Computed values

DFT-r2SCAN predicts that ScZrFeGe2 (scandium zirconium iron germanide) [C2/m, monoclinic] has a bulk elastic modulus of 120 GPa.